{"compound": "PtLa₂As₂", "space_group": "P6₃/mmc", "system": "ε_biax = -1.5% in the (0001) plane", "method": "DFT (PBEsol)", "N(E) within ~0.2 eV of E_F [states/eV per atom]": 0.283, "E(ε) − E(0) [meV per atom]": 6.987, "average in-plane stress (tensile positive) [GPa]": -2.635}
{"compound": "Hg₂Zn₃SeTe₄", "space_group": "R3m", "method": "SCAN+rVV10", "remark": "doubtful: it includes the strain energy of another functional's geometry", "formation energy [eV atom⁻¹]": -0.32}
{"compound": "TiCu₂BeTe₄", "space_group": "I4̄", "method": "DFT (PBEsol)", "CBM effective mass [m_0]": 0.75}
{"compound": "tetragonal ZrOS", "space_group": "P4/nmm", "method": "DFT (r2SCAN)", "polycrystalline shear modulus in the Voigt-Reuss-Hill approximation [GPa]": 93.60, "Hill Young's modulus E_H [GPa]": 239.3, "C11 [GPa]": 296.2, "C12 [GPa]": 134.4, "C13 [GPa]": 117.6}
{"compound": "InSiTe₃", "system": "2D slab, isotropic in-plane strain of -1.5%", "method": "HSEsol", "calculated min. direct gap [eV]": 1.466}
{"compound": "ZrCr₄Se₈", "space_group": "P3̄m1", "method": "DFT (PBEsol)", "atomic volume [Å³/atom]": 19.4}
{"compound": "Hg₂MgS₃", "space_group": "Imm2", "method": "PET-OMat-S (machine-learned potential)", "atomic volume [Å³/atom]": 25.6}
{"compound": "SnInO₃", "space_group": "P3̄1m", "system": "ε_biax = -0.8% in the (0001) plane", "method": "DFT (r2SCAN)", "atomic volume [Å³/atom]": 17.1}
{"compound": "HfSe₃", "space_group": "Cmcm", "method": "r²SCAN+D3(BJ)", "atomic volume [Å³/atom]": 23.8}
{"compound": "SnCd₄Se₅", "space_group": "I4̄", "system": "in the Cd₄ZnSe₅ lattice", "method": "mBJ", "remark": "doubtful", "hole effective mass (harmonic mean over directions) [m_0]": 5.385}
{"compound": "Mg₄CaSrO₆", "space_group": "C2/m", "system": "ε_biax = +1.5% in the (001) plane", "method": "DFT (r2SCAN)", "calculated band gap [eV]": 3.96}
{"compound": "K2CaMnV2O8", "space_group": "P-3m1", "method": "DFT (r2SCAN)", "net spin moment [μB per atom]": 0.36}